When LaTeI in Pmmn is calculated with r2SCAN+D4 (remark: the crystal is unstable), the ΔE_rxn for decomposition yielding solid iodine is 1.67 eV per I atom. When Cu1 O2 Pb1 in Imma (double counting: following, kelvin: 600) is calculated with PBEsol+DMFT at 600 K, paramagnetic, the DMFT long-time local moment along one axis in the paramagnetic state, maximum over sites is 0.8 μ_B and the max. local √⟨m_z²⟩ (DMFT) is 0.93 μ_B. We ran HSE06 on K2AlF5 (potassium pentafluoroaluminate) in P4/mmm and found that its calculated smallest valence-to-conduction band separation at the same k-point is 8.71 eV. When Mg1 O6 Sn1 Ti2 in R-3 is calculated with HSE06, the calculated smallest valence-to-conduction band separation at the same k-point is 3.62 eV. When B3 Na2 in I4/mmm is calculated with HSE06, the calculated smallest valence-to-conduction band separation at the same k-point is 1.79 eV. We ran r2SCAN+U on BaMnSi2O6 in Fdd2 and found that its ΔEf is -2.87 eV atom⁻¹. We ran PBE on Nb3Ni in Pm-3n and found that its ΔEf is -0.08 eV atom⁻¹. We ran r2SCAN on Be16Al2Si2C11 in P-3m1 and found that its density ρ is 2.66 g/cc and its energy of cohesion is 5.46 eV atom⁻¹. We ran r2SCAN on Ca1 O9 Ti4 in I-4 and found that its calculated energy gap is 3.37 eV. When WOCl4 (tungsten oxytetrachloride) in I4 is calculated with r2SCAN+D4, the magnetic moment is 0.00 μ_B/atom. When In1 N1 Ti3 in Cmcm is calculated with r2SCAN, the ΔEf is -1.00 eV atom⁻¹. When rhombohedral lanthanum ferrite (transition: Néel) is calculated with r2SCAN+U fit to orders, mean field, the mean-field T_N from exchange constants fitted to magnetic orderings is 930 K.